First-principles data

When the reaction Sn(N2H4)2* + 4 F* → Sn vacancy + SnF4(N2H4)2(g) at a top Sn atom (originally bonded to 6 F) on (001) facet of SnF4 (1.65 nm² surface cell) is calculated with RPBE//r2SCAN+rVV10 (remark: not checked against measurements), the energy required for desorption of the etch product is 1.76 eV.